Calculations on F in an interstitial position (Fᵢ) in bixbyite indium sesquioxide (in the q = -1 charge state) with r²SCAN yield an average Bader charge of 3 In atoms 2.2 Å from the defect center of 1.98 e, a QTAIM charge of a single In atom 2.4 Å away from the defect centre of 1.97 e, an average Bader charge of 3 O atoms 2.4 Å from the defect center of -1.27 e, an average Bader charge of 3 O atoms 2.6 Å from the defect center of -1.28 e, an average Bader charge of 3 O atoms 3.5 Å from the defect center of -1.29 e and an average Bader charge of 2 In atoms 3.8 Å from the defect center of 1.93 e.